Simulation summary

Within r2SCAN, Sr2RuZn6 in #164 is found to have a density of electronic states at εF of 0.48 per eV per atom.

Cr4GeTe8 in #216 was studied in r2SCAN+rVV10, where its density of electronic states at εF equals 0.27 per eV per atom.

Within r2SCAN, ordered BaMg2Ge1.5Si0.5 in #115 is found to have a density of electronic states at εF of 0.24 per eV per atom.

Within r2SCAN, Nb4V3Rh in #123 is found to have a density of electronic states at εF of 0.88 per eV per atom.

Ti3Cu2Ga in P4/mmm was studied in r2SCAN, where its density of electronic states at εF equals 0.60 per eV per atom.

Within r2SCAN+U, Ni4Pd2O9 in #165 is found to have a density of electronic states at εF of 0.24 per eV per atom.

Within r2SCAN, MgTi3Rh4 in #166 is found to have a density of electronic states at εF of 1.14 per eV per atom.

Within r2SCAN, WMoCr2 in Fm-3m is found to have a density of electronic states at εF of 0.48 per eV per atom.